Within HSE06 hybrid DFT, tetragonal SrNi₂Si₂ (strontium nickel silicide) [I4/mmm] ((001) plane strained biaxially by -1.2%) is found to have a lowest optical phonon at the zone centre (negative if imaginary) of 107.8 cm⁻¹.
rhombohedral CdZn₄O₅ (cadmium zinc oxide) [R3m] (+3% biaxial strain in (0001), no Poisson relaxation) was studied in MACE-MPA-0 (machine-learned potential), where its lowest optical phonon at the zone centre (negative if imaginary) equals 44.62 cm⁻¹.